First-principles data

Within band alignment in G0W0 (on r2SCAN's bands), the (111) surface of LiGeSeS (P1) (against: water) (remark: a learned potential puts a cut that couldn't be used 0.14 J/m² lower) is found to have an IP (G0W0) of 6.32 eV, a G0W0 electron affinity of 3.50 eV, a CBM energy above the H⁺/H₂ redox level at pH 7 (G₀W₀) of 0.52 eV, an E(O2/H2O) − E_VBM (G0W0, pH 7) of 1.07 eV and a min(HER margin, OER margin) at pH = 7 (G0W0, lowest-energy facet) of 0.52 eV.

Within band alignment in G0W0 (on r2SCAN's bands), the (001) surface of Ti6Sn4W3MoO32 (P1) (remark: from the mean of two unlike faces) is found to have an IP (G0W0) of 9.87 eV and a G0W0 electron affinity of the most stable surface of 6.59 eV.

Within band alignment in G0W0 (on r2SCAN's bands), the (101) LiWO₃ surface (P2₁/c) (against: TiO2) (remark: about 0.7 eV less on a face of like energy) is found to have an IP (G0W0) of 5.96 eV, a G0W0 electron affinity of 3.92 eV, a G0W0 valence band offset (hole barrier) from rutile TiO₂ of -2.21 eV and a lower of the G0W0 electron and hole injection barriers from rutile TiO₂ of -2.21 eV.

Within band alignment in G0W0 (on r2SCAN's bands), the (112̄0) Ge₅O(AsO₄)₆ surface (R3̄) (remark: about 0.5 eV less on a face of like energy) is found to have an IP (G0W0) of 12.11 eV and a G0W0 electron affinity of the most stable surface of 6.00 eV.

the (0001) LiNbF₆ surface (P3̄1c) was studied in band alignment in G0W0 (on r2SCAN's bands), where its IP (G0W0) equals 13.36 eV and its G0W0 electron affinity of the most stable surface equals 3.39 eV.

Within band alignment in G0W0 (on r2SCAN's bands), the (110) Cs₃AuI₂ surface (P4/mmm) is found to have an IP (G0W0) of 5.93 eV, a G0W0 electron affinity of 1.53 eV, a G0W0 valence band offset Ev(Si) − Ev(material) for the most stable surface of -0.01 eV, a minimum band offset relative to Si (G0W0) of -0.01 eV and a CBO vs Si (G0W0, most stable face) of 3.09 eV.

Within band alignment in G0W0 (on r2SCAN's bands), the (010) surface of GeSi11C12 (Pmc21) (against: water) is found to have an IP (G0W0) of 6.34 eV, a G0W0 electron affinity of 2.97 eV, a CBM energy above the H⁺/H₂ redox level at pH 7 (G₀W₀) of 1.05 eV, an E(O2/H2O) − E_VBM (G0W0, pH 7) of 1.09 eV and a min(HER margin, OER margin) at pH = 7 (G0W0, lowest-energy facet) of 1.05 eV.

the (001) ordered K₀.₅Na₀.₅AlTeS surface (P1̄) was studied in band alignment in G0W0 (on r2SCAN's bands), where its IP (G0W0) equals 6.50 eV, its G0W0 electron affinity equals 2.37 eV, its CBM energy above the H⁺/H₂ redox level at pH 7 (G₀W₀) equals 1.66 eV, its E(O2/H2O) − E_VBM (G0W0, pH 7) equals 1.25 eV and its min(HER margin, OER margin) at pH = 7 (G0W0, lowest-energy facet) equals 1.25 eV.

Within band alignment in G0W0 (on r2SCAN's bands), the (101) o-MgB₁₂C₂ surface (remark: about 0.6 eV less on a face of like energy) is found to have an IP (G0W0) of 6.77 eV and a G0W0 electron affinity of the most stable surface of 3.60 eV.

Within band alignment in G0W0 (on r2SCAN's bands), the (110) zinc blende AlP surface is found to have an IP (G0W0) of 6.79 eV.

Within band alignment in G0W0 (on r2SCAN's bands), the (101̄) Mg₁₁CdZn₁₂O₂₄ surface (Pm) (remark: about 0.6 eV less on a face of like energy) is found to have an IP (G0W0) of 8.22 eV and a G0W0 electron affinity of the most stable surface of 3.83 eV.

The (11-20) surface of PbGeTeO6 (P312) was studied in band alignment in G0W0 (on r2SCAN's bands), where its IP (G0W0) equals 8.14 eV and its G0W0 electron affinity equals 3.86 eV.

Within band alignment in G0W0 (on r2SCAN's bands), the (0001) W₂Sb₂O₁₁ surface (R32) is found to have an IP (G0W0) of 10.63 eV and a G0W0 electron affinity of the most stable surface of 5.25 eV.

the (110) Zn₂SiO₄ surface (I4̄2d) was studied in band alignment in G0W0 (on r2SCAN's bands) (remark: about 1.3 eV less on a face of like energy), where its IP (G0W0) equals 9.85 eV and its G0W0 electron affinity equals 4.12 eV.

the (010) Rb₂LiAlAs₂ surface (Ibam) was studied in band alignment in G0W0 (on r2SCAN's bands), where its IP (G0W0) equals 2.46 eV and its G0W0 electron affinity equals -0.15 eV.

the (102) Li₅V₄O₁₂F surface (P2₁/c) was studied in band alignment in G0W0 (on r2SCAN's bands) (remark: the crystal distorts in a learned potential), where its IP (G0W0) equals 8.73 eV, its G0W0 electron affinity equals 4.28 eV, its G0W0 valence band offset (hole barrier) from rutile TiO₂ equals 0.55 eV, its lower of the G0W0 electron and hole injection barriers from rutile TiO₂ equals 0.50 eV and its G0W0 conduction band offset at the most stable surface relative to rutile TiO₂ equals 0.50 eV.